Calculated properties

hexagonal CrSi$_2$ was studied in HSE06+SOC, where its undoped carriers of each sign (900 K) equals 1.3e+17 per cm³.
GaInTe$_4$Zn (I$\bar{4}$, #82) was studied in r2SCAN+rVV10, where its rms displacement at 298 K (Te, c) equals 0.115 Å and its rms displacement at 298 K (Te, perpendicular to c) equals 0.112 Å.
MnNa$_5$O$_4$ (Pmn2$_1$, #31) (T/K = 300) was studied in r2SCAN+U, where its frequency below which heat is carried (50%) equals 48 cm-1 and its frequency below which heat is carried (90%) equals 191 cm-1.
Within r2SCAN+SOC, n-type conduction in Nb$_3$Sb$_2$Te$_5$ (I$\bar{4}$3m, #217) (remark: The undoped crystal's own electrons and holes change the coefficient by 10 μV/K or more up to 10¹⁹ per cm³ at 900 K, and the second set's often at heavier doping and lower temperature too. Those values hang on the gap, and on giving electrons and holes the same relaxation time. r2SCAN usually makes a gap too narrow. HSE06 gives these bands a gap of 1.17 eV) is found to have a highest power factor over relaxation time (300 K) of 14 ×10¹⁰ W/(m K² s), a highest power factor over relaxation time (600 K) of 18 ×10¹⁰ W/(m K² s) and a highest power factor over relaxation time (900 K) of 19 ×10¹⁰ W/(m K² s).
AgH$_3$C$_5$O$_3$S (P$\bar{1}$, #2) was studied in DFT (r2SCAN), where its mean phonon frequency (Ag) equals 77 cm-1, its mean phonon frequency (H) equals 1677 cm-1, its mean phonon frequency (C) equals 856 cm-1, its mean phonon frequency (O) equals 488 cm-1 and its mean phonon frequency (S) equals 643 cm-1.
Within DFT (r2SCAN), STeZn$_2$ (Cm, #8) (T/K = 300) is found to have a frequency below which heat is carried in 100 nm grains (50%) of 51 cm-1 and a frequency below which heat is carried in 100 nm grains (90%) of 109 cm-1.
AgBaS$_3$Y (Cmcm, #63) (T/K = 300) was studied in DFT (r2SCAN), where its median speed (heat carriers along the worst direction) equals 1.7 km/s and its median lifetime (heat carriers along the worst direction) equals 16 ps.
BS$_2$Tl (R$\bar{3}$m, #166) was studied in DFT (r2SCAN), where its rms displacement along one axis at 298 K (Tl) equals 0.174 Å, its rms displacement along one axis at 298 K (B) equals 0.115 Å and its rms displacement along one axis at 298 K (S) equals 0.120 Å.